Q: What does r2SCAN+rVV10 give for ordered AlSeI₀.₅Cl₀.₅ in Cm?
A: The volume is 29.6 Å³/atom.